DFT results

r2SCAN run on YCoGa [P31m] finished: near-Fermi-level density of states (DOS, window half-width ≈ 0.4 eV) = 0.830 states/eV per atom
BEEF-vdW run on Pt5Rh4Zn [P4/mmm], (101) facet, 5.4-Å-thick slab finished: E_vac − E_F = 5.33 eV
SevenNet-0 (machine-learned potential) run on Al2CuZr [C2/m], Ti on the Zr site (16-fold site), substitution level 1/9 finished: substitutional energy = 0.29 eV
vdW-DF-cx run on diindium pentatelluride(II), 2D slab, 2 layers thick finished: electron affinity = 4.26 eV
r2SCAN run on IrCo2Ga [F-43m] finished: near-Fermi-level density of states (DOS, window half-width ≈ 0.2 eV) = 0.820 states/eV per atom, avg. Fermi velocity v_F = 2.905 10⁵ m/s, spin polarisation near the Fermi level = -60.89 %, max. atomic spin moment m_s = 2.009 Bohr magnetons
r2SCAN run on ScZrIn [P63/mmc], (10-10) surface, 17.3 Å film (remark: doubtful: the cells may differ in a second way, such as a distortion that only some of them made, so their differences needn't come from the stated change) finished: near-Fermi-level density of states (DOS, window half-width ≈ 0.2 eV) = 1.029 states/eV per atom
SevenNet-l3i5 (machine-learned potential) run on chalcopyrite zinc tin diarsenide [I-42d], Si on the Zn site, substitution level 1/10 finished: substitutional energy = 0.66 eV
optB86b-vdW run on InRhBr6 [C2] (remark: doubtful) finished: hole conductivity effective mass (directional harmonic mean) = 2.069 m_e
LDA run on PdV2 [Fd-3m], neutral N interstitial, Pd-rich limit, 24-atom supercell (remark: doubtful: it includes the strain energy of another functional's geometry) finished: formation energy E_f = -1.17 eV
PET-OMAD-S (machine-learned potential) run on Ca3Pd2Sn3 [C2/m], (010) facet, 6.9-Å-thick slab finished: surface energy σ = 1.03 J/m2
HSE06 run on CrLaOSe2 [C2/m], (010) facet, 5.8-Å-thick slab finished: net magnetic moment μ = 0.73 Bohr magnetons per atom
TASK run on ordered TaPtAl0.5In0.5 [P-4m2] finished: conduction-band effective mass = 0.24 m_e